Computed values

Within r2SCAN, ordered CaAu2Sn0.5Ge1.5 (P-4m2) is found to have a formation energy of -0.5 eV per atom.

intermetallic Sc3MgAl (Cmcm) was studied in r2SCAN, where its formation energy equals -0.2 eV per atom.